Simulation summary

beryllium zinc sulfide BeZnS₂ [P3m1, #156] / PBEsol / E_form: -0.92 eV/atom
ruthenium diselenide (RuSe₂) [P4₂/mnm, #136] / r2SCAN+D3(BJ) / E_form: -0.22 eV/atom [experimental value: RuSe2 (Pa-3): formation enthalpy = -175.3 kJ/mol (298 K)]
SnSi3 [P-4m2] / optB88-vdW / E_form: 0.13 eV/atom
B1 indium nitride / MACE-MPA-0 (machine-learned potential) / E_form: 0.25 eV/atom [experimental value: InN (P63mc): formation enthalpy = -4.2 kcal/mol (298 K)]
Ge₄SiSn [I4̄m2, #119] / LAK (remark: doubtful: it includes the strain energy of another functional's geometry) / E_form: 0.08 eV/atom
Al₂AsGaP₂ [I4̄m2, #119] / r²SCAN (remark: doubtful: it includes the strain energy of another functional's geometry) / E_form: -0.62 eV/atom
Pb₂S₂SeSn [I4/mmm, #139] / PBEsol / E_form: -0.51 eV/atom
Al₂GaN₂P [P3m1, #156] / LDA / E_form: -0.80 eV/atom
AlAs₂In₂P [I4̄m2, #119] / PET-OMAD-S (machine-learned potential) / E_form: -0.27 eV/atom
TaNbRu2 [P4/mmm] / r²SCAN / E_form: -0.33 eV/atom
α-beryllium oxide / PBE+D3(BJ) / E_form: -2.79 eV/atom [experimental value: formation enthalpy = -145.7 kcal/mol (bromellite)]
CdAg2S2 [P-3m1] / LDA (remark: doubtful: it includes the strain energy of another functional's geometry) / E_form: -0.22 eV/atom
lead zinc selenide PbZnSe₂ [P4̄m2, #115] / PBEsol / E_form: -0.39 eV/atom
tungsten vanadium nitride WVN [P4/nmm, #129] / PET-OMAD-S (machine-learned potential) / E_form: -0.48 eV/atom
Pt₂Cu₃ intermetallic [P3̄m1, #164] / LDA / E_form: 0.17 eV/atom
CHf₂N [R3m, #160] / BLYP / E_form: -1.14 eV/atom